{"compound": "Sc6Te2Se", "space_group": "C2/m", "system": "neutral Se(i), 27-atom cell", "method": "WC", "DOS within ~0.4 eV of EF [states/eV per atom]": 0.823}
{"compound": "Rh2Cu3Ni3Pd4", "space_group": "I4/mmm", "method": "PET-OMat-S (machine-learned potential)", "bulk modulus [GPa]": 170}
{"compound": "Zn2SiO4", "space_group": "I-42d", "system": "C substituting for Si, 1 in 8", "method": "DFT-HSE06", "substitutional energy [eV]": 5.9}
{"compound": "LiSn3BiTe5", "space_group": "R3m", "system": "(11-20) surface, 4.4 Å film", "method": "DFT-HSE06", "conduction band minimum below the vacuum level [eV]": 3.5}
{"compound": "D022 VAl3", "space_group": "I4/mmm", "system": "W(Al) (site 2 of 2), 3.7% W", "method": "DFT-PBEsol", "DOS within ~0.4 eV of EF [states/eV per atom]": 0.459}
{"compound": "HfZr7N8", "space_group": "C2/m", "system": "F substituting for N (site 4 of 4), 1 in 24", "method": "DFT-r2SCAN", "substitutional energy [eV]": 0.4}
{"compound": "ZrCu2Zn", "space_group": "Fm-3m", "system": "neutral V(Cu), 32-atom cell, from the pure elements", "method": "DFT-HSE06", "remark": "doubtful: it includes the strain energy of another functional's geometry", "formation energy [eV]": 1.0}
{"compound": "Cu2SiS3", "space_group": "Imm2", "system": "(0 1 0) surface, 10.8 Å film", "method": "HISS", "VBM depth below vacuum [eV]": 5.7}